At the ωB97X-D3(BJ) level, the transition structure for forming SiHCl2 and GeH3Cl from SiHCl3 and GeH3 by gas-phase abstraction (reaction path with spin multiplicity 2) shows a Si-Cl distance (breaking bond) of 2.40 Å, a Si-Cl Mayer bond order (breaking bond) of 0.61, a Ge-Cl distance (forming bond) of 2.38 Å and a Ge-Cl Mayer bond order (forming bond) of 0.62. At the ωB97X-D3(BJ) level, the MoH3Cl + SiH4 → MoH4 + SiH3Cl ligand-exchange transition state in the gas phase (on the S = 1 surface) shows a Si-Cl distance (forming bond) of 2.43 Å and a Si-Cl Mayer bond order (forming bond) of 0.57. According to ωB97X-D3(BJ), the gas-phase reaction Si(OCH3)3(CH2CH2CH3) + SiCl(OSiH3)3 → SiCl(OCH3)2(CH2CH2CH3) + Si(OCH3)(OSiH3)3 (second reactant: a molecular model of a chloride; surface modeled: silica) has a Si-Cl distance (new bond in the first product) of 2.07 Å, a Si-Cl Mayer bond order (new bond in the first product) of 1.10, a Hirshfeld charge on the Si in the first product of 0.47 e, a Si-O distance (new bond in the second product) of 1.62 Å, a Si-O Mayer bond order (new bond in the second product) of 1.24 and a Hirshfeld charge on the Si at the reaction site in the second product of 0.60 e. At the ωB97X-D3(BJ) level, an intermediate in the gas-phase ligand-exchange reaction IrCl(CO)3 + SiH(CH3)3 → IrH(CO)3 + SiCl(CH3)3 (singlet state, reacting bonds present: old Ir–Cl and new Ir–H only) shows a Si-Cl distance (bond that the reaction forms) of 3.22 Å and a Si-Cl Mayer bond order (bond that the reaction forms) of 0.08. At the ωB97X-D3(BJ) level, the transition state of the gas-phase oxidative addition Mo(CH2CHCHCH2)2 + SiH2Cl2 → Mo(CH2CHCHCH2)2(SiH2Cl)Cl (triplet path) shows a Si-Cl distance (breaking bond) of 2.18 Å, a Si-Cl Mayer bond order (breaking bond) of 0.81, a Mo-Si distance (forming bond) of 2.87 Å, a Mo-Si Mayer bond order (forming bond) of 0.29, a Mo-Cl distance (forming bond) of 2.46 Å and a Mo-Cl Mayer bond order (forming bond) of 0.51. At the ωB97X-D3(BJ) level, the transition state of the gas-phase protolysis SiCl(CH3)3 + CH3C(O)OH → Si(CH3)3(OC(CH3)(O)) + HCl (singlet pathway) shows a Si-Cl distance (breaking bond) of 2.40 Å, a Si-Cl Mayer bond order (breaking bond) of 0.64, a H-O distance (breaking bond) of 1.02 Å, a H-O Mayer bond order (breaking bond) of 0.79, a Si-O distance (forming bond) of 2.02 Å and a Si-O Mayer bond order (forming bond) of 0.50.